Formula	System	Theory	Remark	κ⊥ (static, perpendicular to c, fixed strain)	Static dielectric constant along c at fixed strain
Be/O co-substituted wurtzite Al0.67Sc0.33N (8.33% of cation sites Be, 8.33% of anion sites O)	stress-free, Al28Sc16Be4N44O4 SQS supercell, one configuration	DFT (LDA)	-	11.39	18.65
wz-Al0.67Sc0.33N:Mg,Ti with 4.17% Mg and 4.17% Ti as percentages of all cation sites	stress-free, Al28Sc16Ti2Mg2N48 SQS supercell, one configuration	r2SCAN+rVV10	-	9.74	13.83
wurtzite Zn0.67Mg0.33O doped with Li on 4.17% of cation sites and charge-compensated by vacancies on 2.08% of the O sites	stress-free, Zn30Mg16Li2O47 SQS supercell, one configuration	r2SCAN+rVV10	not checked against measurements	7.08	8.31
B4 AlN with 2.08% cation deficiency and 2.08% nitrogen deficiency in the form of charge-compensating vacancies	Al47N47 cell at its equilibrium lattice parameters	DFT (r2SCAN)	-	7.83	10.06
wurtzite AlN with Sc on 8.33% of the cation sites	(0001) film at +1% biaxial strain, one quasi-random Al44Sc4N48 cell	DFT (r2SCAN)	not checked against measurements	8.37	10.31
wurtzite AlN with 41.7% Sc on the cation sublattice	(0001) epitaxial film, -2% biaxial strain, alloy modeled by one Al28Sc20N48 SQS	DFT (r2SCAN)	not checked against measurements	9.64	12.26
wurtzite Al0.83Sc0.17N with 16.7% In on the cation sublattice	stress-free, Al32Sc8In8N48 SQS supercell, one configuration	DFT (r2SCAN)	-	9.29	11.31
wz-AlN:Ga,Lu with 8.33% Ga and 8.33% Lu as percentages of all cation sites	stress-free, Al40Ga4Lu4N48 SQS supercell, one configuration	hybrid DFT (HSE06)	-	8.30	9.85
wurtzite AlN with 33.3% La on the cation sublattice	(0001) epitaxial film, +1% biaxial strain, alloy modeled by one Al32La16N48 SQS	r2SCAN+rVV10	not checked against measurements	16.18	18.16
wurtzite polymorph of ZnO with Se substituting for 4.17 of every 100 anions	Zn48O46Se2 cell at its equilibrium lattice parameters	hybrid DFT (HSE06)	not checked against measurements	8.48	9.59
wurtzite Al0.75Sc0.25N with Ti on 8.33% of the cation sites and C on 8.33% of the anion sites	stress-free, one quasi-random Al32Sc12Ti4C4N44 cell	DFT (LDA)	-	10.55	15.63
wurtzite AlN with 33.3% Sc on the cation sublattice	(0001) epitaxial film, -1% biaxial strain, alloy modeled by one Al32Sc16N48 SQS	DFT (PBEsol)	not checked against measurements	9.87	13.06